DFT results

anhydrite (CaSO4) (Cmcm) was studied in DFT-LDA (remark: doubtful), where its directionally averaged hole effective mass (harmonic mean) equals 3.540 m0.
Within GFN1-xTB (tight binding), MoW3S6Se2 (Cm) (-0.8% uniaxial strain along [001]) (remark: doubtful) is found to have a directionally averaged hole effective mass (harmonic mean) of 1.355 m0.
Zn₂Sn₃O₈ (P6₃mc) (-2% (0001) biaxial strain) was studied in GGA-PBEsol (remark: doubtful), where its directionally averaged hole effective mass (harmonic mean) equals 2.696 m0.
ordered Mo₀.₅W₀.₅Te₂ (C2/m) (uniaxial strain ∥ [010]: -1.5%, transverse dimensions constant) was studied in rVV10 (remark: doubtful), where its directionally averaged hole effective mass (harmonic mean) equals 0.631 m0.
ordered Ge₀.₅Si₀.₅S₂ (I4̄) (uniaxial strain ∥ [110]: +3.6%, transverse dimensions constant) was studied in GGA-PBE (remark: doubtful), where its directionally averaged hole effective mass (harmonic mean) equals 1.417 m0.
Within DFT-LDA, Pb4NF4Cl (Cm) (remark: doubtful) is found to have a directionally averaged hole effective mass (harmonic mean) of 3.228 m0.
Within rSCAN, TaMnCoAl (F4̄3m) is found to have a directionally averaged hole effective mass (harmonic mean) of 0.650 m0.
Sn₂CoTaO₆ (Fm3̄m) was studied in WC, where its directionally averaged hole effective mass (harmonic mean) equals 1.107 m0.
ScAgTi₂O₆ (I4̄2m) was studied in optB88-vdW, where its directionally averaged hole effective mass (harmonic mean) equals 1.717 m0.
SrPbTi₂O₆ (P4/mmm) was studied in SCAN (remark: doubtful), where its directionally averaged hole effective mass (harmonic mean) equals 1.406 m0.
Within AM05, Mg3SSe2 (I-4m2) (remark: doubtful) is found to have a directionally averaged hole effective mass (harmonic mean) of 0.609 m0.
ordered W₀.₅Mo₀.₅SSe (Cm) was studied in GGA-PBE, where its directionally averaged hole effective mass (harmonic mean) equals 0.747 m0.